Compound, Case, Functional, Remark, Result
Al(CH3CH(CH2)CH3)I(ads) → Al(CH3CH(CH2)CH3)(ads) + I(ads) on γ-TiAl(110) (Al termination), -, rev-vdW-DF2, -, "Al-I bond length in the transition state (breaking bond) 3.24 Å; magnitude of the imaginary vibrational wavenumber at the saddle point, slab kept rigid 21 cm-1; q_Bader(ads) at the TS -0.69 e; zero-point energy correction to the forward activation energy 0.00 eV"
the reaction AlClI3* → AlClI2* + I* on Al-terminated Al3Ti(110), -, rev-vdW-DF2, further bonds break past the saddle, "Al-I bond length in the transition state (breaking bond) 3.60 Å; magnitude of the imaginary vibrational wavenumber at the saddle point, slab kept rigid 16 cm-1; q_Bader(ads) at the TS -1.75 e; zero-point energy correction to the forward activation energy 0.00 eV"
Al(CH3)I(a) → Al(CH3)(a) + I(a) on the Al-terminated (110) face of Al3Ta, -, rev-vdW-DF2, the saddle has no imaginary mode on a rigid slab, Al-I bond length in the transition state (breaking bond) 3.85 Å; q_Bader(ads) at the TS -0.62 e; zero-point energy correction to the forward activation energy -0.01 eV
dissociation of Al(acac)I* into Al(acac)* and I* on Al/Rh-terminated RhAl(110), acac: acetylacetonate, rev-vdW-DF2, an earlier saddle may be higher, "Al-I bond length in the transition state (breaking bond) 4.49 Å; magnitude of the imaginary vibrational wavenumber at the saddle point, slab kept rigid 14 cm-1; q_Bader(ads) at the TS 0.71 e; zero-point energy correction to the forward activation energy 0.00 eV"
AlHI(ads) → AlH(ads) + I(ads) on IrAl(110) with mixed Al/Ir termination, -, rev-vdW-DF2, "the barrier may be far too high, as the path may not begin at the reactant's lowest pose; DFT didn't follow the whole path; the saddle is mainly another motion than the bond's breaking", "Al-I bond length in the transition state (breaking bond) 2.75 Å; magnitude of the imaginary vibrational wavenumber at the saddle point, slab kept rigid 14 cm-1; q_Bader(ads) at the TS 0.80 e; zero-point energy correction to the forward activation energy -0.01 eV"
AlI2(ads) → AlI(ads) + I(ads) on CoAl(110) with mixed Al/Co termination, -, rev-vdW-DF2, -, "Al-I bond length in the transition state (breaking bond) 4.29 Å; magnitude of the imaginary vibrational wavenumber at the saddle point, slab kept rigid 32 cm-1; q_Bader(ads) at the TS 0.40 e; zero-point energy correction to the forward activation energy -0.01 eV"
Al(Me-amd)I* → Al(Me-amd)* + I* on the Al/Ni-terminated NiAl(110) surface, "Me-amd: N,N'-dimethylacetamidinate", rev-vdW-DF2, the saddle has no imaginary mode on a rigid slab, Al-I bond length in the transition state (breaking bond) 3.26 Å; q_Bader(ads) at the TS 0.38 e; zero-point energy correction to the forward activation energy -0.02 eV
iodine loss from Al(CH3CH(CH2)CH3)3I* to give Al(CH3CH(CH2)CH3)3* and I* on aluminum-terminated θ-CuAl2(001), -, rev-vdW-DF2, -, "Al-I bond length in the transition state (breaking bond) 3.56 Å; magnitude of the imaginary vibrational wavenumber at the saddle point, slab kept rigid 27 cm-1; q_Bader(ads) at the TS -0.83 e; zero-point energy correction to the forward activation energy 0.01 eV"
dissociation of adsorbed AlI into adsorbed Al and I on Mo(111), -, rev-vdW-DF2, the saddle is mainly another motion than the bond's breaking, "Al-I bond length in the transition state (breaking bond) 2.83 Å; magnitude of the imaginary vibrational wavenumber at the saddle point, slab kept rigid 25 cm-1; q_Bader(ads) at the TS 0.08 e; zero-point energy correction to the forward activation energy 0.00 eV"
Al(C2H5)3I(ads) → Al(C2H5)3(ads) + I(ads) on Al3Sc(111) with mixed Al/Sc termination, -, rev-vdW-DF2, -, "Al-I bond length in the transition state (breaking bond) 3.54 Å; magnitude of the imaginary vibrational wavenumber at the saddle point, slab kept rigid 21 cm-1; q_Bader(ads) at the TS -0.83 e; zero-point energy correction to the forward activation energy 0.00 eV"